DFT results

zinc-blende InP (F-43m), N on P's site next to a vacancy of P, charge 0, spin 1/2, about C1 symmetry by DD-PBE0 on HSE06 geometries (remark: this charge is never the stable one) → total indium spin population 0.57 electrons, total nitrogen spin population 0.09 electrons, total phosphorus spin population 0.34 electrons
c-In2O3, Sn_In-Zn_In pair, charge state +1, total spin 1/2, In sites with CN = 6 (avg. In–O 2.19 Å) and CN = 6 (avg. 2.19 Å), point group ≈ C1 by DD-PBE0 on HSE06 geometries (remark: a lower, rearranged state exists) → total indium spin population -0.02 electrons, total oxygen spin population 1.02 electrons, total tin spin population 0.00 electrons, total zinc spin population 0.00 electrons